GGA-PBEsol run on layered lithium niobite, at 4 GPa finished: lowest optical phonon at the zone centre (negative if imaginary) = 76.97 cm⁻¹, mean lattice thermal conductivity at 300 K = 29.39 W/(m K), lattice thermal conductivity across the c axis at 300 K = 40.49 W/(m K)
PBE0@PBE run on sodium monoxide (Na2O) [#225], at 5 GPa finished: calculated smallest direct gap = 4.586 eV
PET-OMat-S (machine-learned potential) run on Al3NP2 [#156], +1.6% biaxial strain in the (11-20) plane finished: energy relative to the unstrained cell = 5.142 meV/atom, mean in-plane stress, positive in tension = 2.900 GPa
GGA-PBEsol run on hexagonal lanthanum tribromide finished: bulk modulus = 32 GPa